First-principles data

A hydroxyl's O at interstitial H (charge +1) in amorphous InGaZnO_x (In/Ga/Zn molar ratio 1/1/4) was studied in r2SCAN with a full core hole (remark: such values missed their lab check; a learned potential made the glass; some sites include a lasting rearrangement of the glass), where its scatter (1σ) of the shift of the centroid of the O K-edge absorption (over 15 sites) equals 0.26 eV, its shift of the centroid of the O K-edge absorption (relative to the same atom without the defect, mean over the 3 sites where it's bonded to 1 Ga and 2 Zn) equals 0.99 eV, its shift of the centroid of the O K-edge absorption (relative to the same atom without the defect, mean over the 4 sites where it's bonded to 1 In and 2 Zn) equals 1.09 eV and its shift of the centroid of the O K-edge absorption (relative to the same atom without the defect, mean over the 3 sites where it's bonded to 3 Zn) equals 0.75 eV.

Within r2SCAN with half a core hole, the O atom (of those within 4 Å) whose 1s level changes most at an O vacancy (charge 0) in indium zinc oxide (amorphous, 1 In per 3 Zn) (remark: such values missed their lab check; a learned potential made the glass; most sites may ionize in a larger cell; some sites aren't minima in HSE06; some sites include a lasting rearrangement of the glass) is found to have a scatter (1σ) of the shift of the centroid of the O K-edge absorption (over 16 sites) of 0.15 eV, a shift of the centroid of the O K-edge absorption (relative to the same atom without the defect, mean over the 3 sites where it's bonded to 3 In and 1 Zn) of -0.12 eV, a shift of the centroid of the O K-edge absorption (relative to the same atom without the defect, mean over the 8 sites where it's bonded to 1 In and 3 Zn) of -0.11 eV and a shift of the centroid of the O K-edge absorption (relative to the same atom without the defect, mean over the 3 sites where it's bonded to 4 Zn) of -0.06 eV.